DFT results

clean TiN(100), GaCl3 adsorbed, surface cell area 1.16 nm², p = 10 Pa
functional: transition-state theory on optB88-vdW//r2SCAN+rVV10
remark: not checked against measurements; the adsorbed molecule has a nearly broken bond
log10 θ_mol,eq (fractional, non-reactive) at 250 °C: 0.0

amorphous Al₂O₃ with 7.2 OH/nm², Mo(CO)6 adsorbed on a full inhibitor layer of isopropanol (bound by iPrOH + OH* → C3H7O* + H2O; 3.6 per nm²), surface cell area 1.11 nm², p = 10 Pa
functional: transition-state theory on HSE06-D3(BJ)//r2SCAN+rVV10
remark: not checked against measurements; one patch of a glass that a learned potential made; the slab has a lower form; with estimated vibrations
log10 θ_mol,eq (fractional, non-reactive) at 250 °C: -8.7

bare Cu(111), Hf(NO3)4 adsorbed on a full inhibitor layer of acetylacetone (enol) (bound by Hacac → C5H7O2* + ½ H2; 2.7 per nm²), less one molecule per cell,, 1.48 nm² cell, gas at 10 Pa
functional: transition-state theory on r2SCAN+rVV10
remark: not checked against measurements; with estimated vibrations
log10 θ_mol,eq (fractional, non-reactive) at 250 °C: 0.0

amorphous HfO₂ with 6.7 OH/nm², (cyclopentadienyl)tris(dimethylamido)hafnium adsorbed on a full inhibitor layer of bis(dimethylamino)dimethylsilane (bound by SiMe2(NMe2)2 + H* → SiC4H12N* + C2H7N; 1.7 per nm²), less one molecule per cell,, surface cell area 1.19 nm², p = 10 Pa
functional: transition-state theory on r2SCAN+rVV10
remark: not checked against measurements; one patch of a glass that a learned potential made; with estimated vibrations
log10 θ_mol,eq (fractional, non-reactive) at 250 °C: -2.3

amorphous SiO2 with 4.1 OH per nm², tetrakis(dimethylamido)titanium adsorbed on a full inhibitor layer of acetic acid (bound by AcOH + OH* → C2H3O2* + H2O; 3.4 per nm²), 1.45 nm² cell, gas at 10 Pa
functional: transition-state theory on ωB97M-V//r2SCAN+rVV10
remark: not checked against measurements; one patch of a glass that a learned potential made; the slab has a lower form; with estimated vibrations
log10 θ_mol,eq (fractional, non-reactive) at 250 °C: -7.9

clean W(110) surface, HfCl4 adsorbed on a full inhibitor layer of trimethylamine (bound by NMe3 → C3H8N* + ½ H2; 3.4 per nm²), less one molecule per cell,, surface cell area 1.48 nm², p = 10 Pa
functional: transition-state theory on r2SCAN+rVV10
remark: not checked against measurements; with estimated vibrations
log10 θ_mol,eq (fractional, non-reactive) at 250 °C: -8.1

a-WO₃ surface (4.1 OH nm⁻²) representing the native oxide of tungsten, MoOCl4 adsorbed, surface cell area 1.46 nm², p = 10 Pa
functional: transition-state theory on r2SCAN+rVV10
remark: not checked against measurements; one patch of a glass that a learned potential made
log10 θ_mol,eq (fractional, non-reactive) at 250 °C: -4.6

clean Mo(110) surface, bis(ethylcyclopentadienyl)ruthenium adsorbed on a full inhibitor layer of bis(dimethylamino)dimethylsilane (bound by SiMe2(NMe2)2 → SiC6H17N2* + ½ H2; 2.0 per nm²), surface cell area 1.54 nm², p = 10 Pa
functional: transition-state theory on optB88-vdW//r2SCAN+rVV10
remark: not checked against measurements; with estimated vibrations
log10 θ_mol,eq (fractional, non-reactive) at 250 °C: -5.6